Computed values

At the DFT-LDA level, the (11-20) surface of Li2SrSe2 [P-3m1] (8.6 Å film) shows a conduction band minimum below the vacuum level of 2.45 eV.

According to r2SCAN+rVV10, a sheet of Pt3PdSe8 has a conduction band minimum below the vacuum level of 4.86 eV.

According to HSE12s, a 2D sheet of TaSe$_{2}$H [R3m, no. 160] (3 layers) (remark: doubtful) has a conduction band minimum below the vacuum level of 3.65 eV.

At the HSE06 hybrid DFT level, Pb$_{4}$CdS$_{3}$Se$_{2}$(11$\bar{2}$0) surface [R3m, no. 160] (6.2 Å film) (remark: doubtful: the cell's symmetry or starting geometry may have kept it from a lower structure) shows a conduction band minimum below the vacuum level of 3.86 eV.